{"compound": "Bi5Ru2O12", "space_group": "C2/m, #12", "method": "DFT-r2SCAN", "D_calc [g/cc]": 8.73, "ΔE vs. competing phases [meV atom⁻¹]": 22, "atomization energy per atom [eV/atom]": 4.29}
{"compound": "Sr24Sn3CO32", "space_group": "Pm-3m, #221", "method": "r²SCANh", "enthalpy of formation [eV/atom]": -2.6}
{"compound": "Magnéli phase V5O9", "method": "r²SCAN+U+rVV10", "incompressibility [GPa]": 200}
{"compound": "Cd4ZnTe5", "space_group": "R3m, #160", "method": "DFT-HSE06", "calculated energy gap [eV]": 1.5, "expt.": "Cd0.8Zn0.2Te (alloy, F-43m): optical gap 1.57 eV (300 K, transmission cut-on energy, optical transmission)"}
{"compound": "Ti3Ru", "space_group": "Immm", "system": "(012) surface", "method": "DFT (LDA)", "γ_surf [J/m²]": 2.5}
{"compound": "BaCu2Se3", "space_group": "P21/m", "method": "r²SCAN+rVV10", "total magnetic moment per atom [μ_B/atom]": 0.0}
{"compound": "TaW7", "space_group": "Im-3m, #229", "system": "interstitial chlorine (Cl_i)", "method": "DFT-r2SCAN", "remark": "sensitive to the k-mesh", "binding energy for single-Cl insertion [eV]": -7.47}
{"compound": "Hf5CoSb2 (100)", "space_group": "I4/mcm, #140", "method": "DFT-r2SCAN", "WF [eV]": 4.2}
{"compound": "dicalcium manganate (Ca2MnO4)", "space_group": "Cmce, #64", "method": "r²SCAN+rVV10", "calculated energy gap [eV]": 1.5}
{"compound": "Cs2MnAs2", "space_group": "Ibam, #72", "method": "DFT-r2SCAN", "remark": "the magnetic order is undecided", "maximum local magnetic moment [μ_B]": 3.46, "spontaneous magnetization [T]": 0.19, "magnitude of the spin polarization at the Fermi level [%]": 100, "ferromagnetic stabilization energy relative to the lowest competing magnetic order [meV per magnetic atom]": 1}
{"compound": "Co2Te3O8", "space_group": "C2/c", "method": "DFT-r2SCAN", "total magnetic moment per atom [μ_B/atom]": 0.0}
{"compound": "AuAsSe", "space_group": "Pnma, #62", "method": "r²SCAN+rVV10", "remark": "with most of the surface rearranged", "elongation of the equilibrium crystal habit": 1.07, "Wulff shape flatness": 1, "largest {hkl} Wulff area fraction [%]": 35, "weighted surface energy of the Wulff shape [J/m²]": 0.319, "formation energy of a 5 nm nanoparticle [eV/atom]": 0.119, "equilibrium crystal shape (ECS) sphericity Ψ": 0.94}
{"compound": "tantalum iridium tetratelluride (TaIrTe4)", "space_group": "P2/m, #10", "method": "r²SCAN+rVV10", "volume [Å³ per atom]": 28}
{"compound": "YPt2B (11-22)", "space_group": "P6_222, #180", "method": "DFT-r2SCAN", "γ_surf [J/m²]": 1.8}
{"compound": "ZnRuO4", "space_group": "P2/c, #13", "method": "DFT-HSE06", "calculated lowest direct bandgap [eV]": 1.28}
{"compound": "V2InN (20-21)", "space_group": "P6_3/mmc, #194", "method": "DFT-PBEsol", "γ_surf [J/m²]": 1.6}